r2SCAN run on trigonal Ga2Al4O9 (P-3c1) finished: electrons per atom (filled shells, Ga 4s) = 0.5, band centre from the valence band top (filled shells, Ga 4s) = -5.69 eV, electrons per atom (filled shells, Ga 4p) = 0.8, band centre from the valence band top (filled shells, Ga 4p) = -3.66 eV, electrons per atom (filled shells, Al 3p) = 0.7, band centre from the valence band top (filled shells, Al 3p) = -3.61 eV
r2SCAN run on HfTiMoNi (F-43m) finished: states at Fermi level with spin-orbit coupling = 0.47 per eV per atom
r2SCAN+U run on rhombohedral K2ScV3F12 (R-3m) finished: net moment = 0.44 μB per atom
r2SCAN+U run on tetragonal FrFe2F6 (I41/amd) finished: sizes of spin moments (with spin-orbit coupling, Fe) = 3.82 μB